According to r2SCAN, Ga15RuN16 (space group Cm) has a computed band gap of 0.41 eV. According to LDA, the (100) surface plane of zirconium nickel antimonide ZrNi4Sb2 (space group No. 136) (spin-unpolarized) (remark: perhaps lowered by a distortion) has a surface energy of 1.44 J/m2. At the r2SCAN+rVV10 level, the tungsten molybdenum selenide WMoSe4 (space group No. 51) shows a barrier to sliding of 2.85 meV/Å² and a barrier to sliding, at the harder gap if there are two of 2.85 meV/Å². At the r2SCAN+rVV10 level, the copper tungsten molybdenum telluride Cu8WMo3Te16 (space group No. 115) shows a shear modulus of 18 GPa and a Young's modulus of 44 GPa.